Task: estimate the PBE result for GaAlBSb3 (space group C222_1).
Answer: density ρ 5.128 g cm⁻³, average nearest-neighbor distance ⟨d_NN⟩ 2.445 Å, a 5.942 Å, length of lattice vector b 17.54 Å, cell parameter along the c axis 5.877 Å and mean first-shell distance at the Sb site 2.334 Å

Q: What does LDA give for ordered GeS0.8Se0.2 (space group I4/mmm)?
A: The density ρ is 4.952 g cm⁻³, the average nearest-neighbor distance ⟨d_NN⟩ is 2.624 Å, the a is 3.784 Å, the cell parameter along the c axis is 26.72 Å and the average of the 6 shortest interatomic distances from the Ge site is 2.674 Å.

Q: What does PBE give for gadolinium hexaboride (space group Pm-3m)?
A: The density ρ is 5.300 g cm⁻³, the average nearest-neighbor distance ⟨d_NN⟩ is 1.836 Å, the a is 4.113 Å and the average of the 24 shortest interatomic distances from the Gd site is 3.022 Å.
Measurements on it find a density of 5.31 g/cm³ (cubic, 298 K) and a = 4.107 Å (polycrystal).

Task: estimate the PBE result for cuprite cuprous oxide (under uniaxial strain of +1.5% in the [001] direction).
Answer: density ρ 5.883 g cm⁻³, average nearest-neighbor distance ⟨d_NN⟩ 1.872 Å, d_min(O–first shell) 1.872 Å, longest center-to-vertex distance in the O coordination polyhedron 1.872 Å and average lateral strain -0.694 %
In the lab, unstrained Cu2O (cubic, Pn-3m) shows a density of 6 g/cm³ (298 K).